Calculated properties

Formula & Symmetry & Functional & Result \\
\hline
Sc$_2$Pt$_9$In intermetallic & P4/mmm & r2SCAN meta-GGA & Sc 3d orbital occupancy per atom 1.8; mean energy of the filled scandium 3d states measured from the Fermi level -3.08 eV; Pt 5d orbital occupancy per atom 9.0; mean energy of the filled platinum 5d states measured from the Fermi level -3.30 eV; In 5s orbital occupancy per atom 1.2; mean energy of the filled indium 5s states measured from the Fermi level -6.15 eV \\
BaYCuTe$_3$ (barium yttrium copper telluride) & Cmcm & r²SCAN+rVV10 & Ba 5p orbital occupancy per atom 6.0; Ba 5p-band center vs. VBM (occupied states) -13.70 eV; Y 4d orbital occupancy per atom 1.9; Cu 3d orbital occupancy per atom 9.8; Cu 3d-band center vs. VBM (occupied states) -2.18 eV; Te 5s orbital occupancy per atom 1.8 \\
C$_6$H$_{12}$N$_2$O$_8$ & P2$_1$/c & r²SCAN+rVV10 & N 2p orbital occupancy per atom 3.9; N 2p-band center vs. VBM (occupied states) -6.94 eV \\
Au4GeBi5 & C2/m & r²SCAN+rVV10 & Au 5d orbital occupancy per atom 9.6; mean energy of the filled gold 5d states measured from the Fermi level -4.98 eV; Ge 4s orbital occupancy per atom 1.7; mean energy of the filled germanium 4s states measured from the Fermi level -8.46 eV; Ge 4p orbital occupancy per atom 2.8; mean energy of the filled germanium 4p states measured from the Fermi level -4.11 eV \\
tetraarsenic pentasulfide & P2$_1$/m & r²SCAN+rVV10 & As 4s orbital occupancy per atom 1.8; As 4s-band center vs. VBM (occupied states) -9.96 eV; As 4p orbital occupancy per atom 2.8; S 3p orbital occupancy per atom 4.4; S 3p-band center vs. VBM (occupied states) -2.45 eV \\
Sc$_2$VInC (scandium vanadium indium carbide) & P4/mmm & r2SCAN meta-GGA & Sc 3d orbital occupancy per atom 1.8; mean energy of the filled scandium 3d states measured from the Fermi level -2.22 eV; V 3d orbital occupancy per atom 3.7; mean energy of the filled vanadium 3d states measured from the Fermi level -1.86 eV; In 5s orbital occupancy per atom 1.2; mean energy of the filled indium 5s states measured from the Fermi level -6.10 eV \\
B$_2$HfNa$_2$O$_6$ & R-3 & r2SCAN meta-GGA & Hf 5d orbital occupancy per atom 1.7; Hf 5d-band center vs. VBM (occupied states) -3.51 eV; B 2p orbital occupancy per atom 1.0; B 2p-band center vs. VBM (occupied states) -4.22 eV; O 2p orbital occupancy per atom 5.0; O 2p-band center vs. VBM (occupied states) -2.48 eV \\
MgPd$_7$Si$_2$ (magnesium palladium silicide) & I4/mmm & r2SCAN meta-GGA & Pd 4d orbital occupancy per atom 9.4; mean energy of the filled palladium 4d states measured from the Fermi level -3.27 eV; Si 3p orbital occupancy per atom 2.7; mean energy of the filled silicon 3p states measured from the Fermi level -4.54 eV \\